Computed values

We ran DFT-PBEsol on Cs2AgCl7 (I4/mmm) (+1.6% uniaxial strain along [001]) and found that its lowest zone-center optical phonon frequency (negative if imaginary) is 33.96 cm⁻¹.
When unstrained HfSiO4 (phase not stated) is measured, the electronic permittivity is 3.8. We ran DFT-r2SCAN on scheelite-type HfSiO4 (I41/a) (-1.2% biaxial strain in the (110) plane) and found that its lowest zone-center optical phonon frequency (negative if imaginary) is 152.2 cm⁻¹, its average high-frequency dielectric constant is 4.023 and its long-wavelength refractive index n_∞ averaged over polarisation directions is 2.006.
When Pb3GeO6 (R-3) is calculated with MACE-MPA-0 (machine-learned potential), the lowest zone-center optical phonon frequency (negative if imaginary) is 64.81 cm⁻¹.
When ZrSi2C3 (Imm2) is calculated with PET-OMat-S (machine-learned potential), the lowest zone-center optical phonon frequency (negative if imaginary) is 182.0 cm⁻¹, the average lattice thermal conductivity at 300 K is 32.02 W/m-K and the κ_l,avg (300 K, no isotope scattering) is 34.59 W/m-K.
We ran DFT-PBEsol on Sn4PbGeSi2 (Cm) (+3% biaxial strain in the (001) plane, other dimensions held) and found that its lowest zone-center optical phonon frequency (negative if imaginary) is 26.06 cm⁻¹.
We ran DFT-HSE06 on Zn3N2 (P-3m1) and found that its lowest zone-center optical phonon frequency (negative if imaginary) is -123.6 cm⁻¹.
We ran MACE-MPA-0 (machine-learned potential) on Sr2TaO4 (I4/mmm) (at 2 GPa) and found that its lowest zone-center optical phonon frequency (negative if imaginary) is 82.39 cm⁻¹.
We ran DFT-PBEsol on InTeS (Cmcm) (at 4.5 GPa) (remark: doubtful: the k-mesh, or the interpolation on it, may be too coarse) and found that its lowest zone-center optical phonon frequency (negative if imaginary) is -42.33 cm⁻¹.
We ran DFT-HSE06 on HfNb2Mo (P4/mmm) (+1.5% shear strain between [001] and [100]) and found that its lowest zone-center optical phonon frequency (negative if imaginary) is 103.8 cm⁻¹.
When Hg3ZnS4 (R3m) is calculated with DFT-r2SCAN, the lowest zone-center optical phonon frequency (negative if imaginary) is 18.08 cm⁻¹.
When Ba3SrAg4Se6 (Cm) (-1.5% biaxial strain in the (100) plane, other dimensions held) is calculated with DFT-r2SCAN, the lowest zone-center optical phonon frequency (negative if imaginary) is 39.03 cm⁻¹.
We ran PET-OMat-S (machine-learned potential) on NbP2 (C2/m) (+3.6% uniaxial strain along [010]) and found that its lowest zone-center optical phonon frequency (negative if imaginary) is 144.4 cm⁻¹.